Compound; Space group; Functional; Result
CaV2O9P2; No. 62; r2SCAN+U; "convex hull distance ΔE_hull 0.0 meV atom⁻¹; density 3.44 g/cm3"
MgVSi2O6; C2/c; r2SCAN+U shifted to the HSE06 gap; "energy at which direct absorption first reaches 1 per micrometre 4.80 eV; calculated absorption onset energy minus bandgap 1.70 eV; energy at which direct absorption first reaches 10 per micrometre 5.62 eV; direct absorption coefficient at 589 nm 0.00 per μm; ideal PCE at 0.5 μm absorber thickness (direct transitions only) 0.2 %"
AuNpP2O8; No. 2; r2SCAN+U; magnetic moment 0.17 μ_B/atom
Au3Sr3Ba; No. 63; r2SCAN meta-GGA; "ε″ (interband, 0.5 eV) 50; ε″ (interband, 0.75 eV) 29; ε″ (interband, 1 eV) 27; ε″ (interband, 1.25 eV) 24; ε″ (interband, 1.5 eV) 17; ε″ (interband, 2 eV) 7.5"
Fe2MnV3; No. 123; r2SCAN meta-GGA; "CIELAB lightness L* 75; redness (a*) 1; yellowness (b*) -2; C* 2"
MnCs2P2O7; No. 62; r2SCAN+U; magnetic moment 0.00 μ_B/atom
GaZn5Ir4; No. 12; r2SCAN meta-GGA; "shortest Ir–Ga bond length 2.57 Å; shortest Ir–Zn bond length 2.57 Å; shortest Zn–Ga bond length 2.61 Å"
In3Ir2Ba; No. 63; r2SCAN meta-GGA; "C11 79.7 GPa; C12 83.6 GPa; C13 45.3 GPa; C22 155 GPa; C23 69.8 GPa; C33 182 GPa"
Ti6Bi7CaO24; No. 1; r2SCAN shifted to the HSE06 gap; "refractive index n (λ → ∞) 2.47; optical permittivity ε_opt 6.11; 589 nm refractive index 2.64; static electronic birefringence 0.087; birefringence at 589 nm 0.176; energy at which direct absorption first reaches 1 per micrometre 1.54 eV"
Bi2Pd4Ba3As2; No. 164; r2SCAN+rVV10; average volume per atom 27.2 Å3/atom
C2H12FeN10O6; No. 2; r2SCAN+rVV10; "real dielectric function ε_1(633 nm) 3.6; ε_2 at 633 nm 0.01"
MoSc5N6; No. 12; r2SCAN meta-GGA; "logarithmic volume derivative of the magnetic moment 1.70; bulk modulus of elasticity 221 GPa"